When Ge2Nb4GaSiSb4 [I-42m, #121] is calculated with DFT-HSE06, the calculated bandgap energy is 0.00 eV.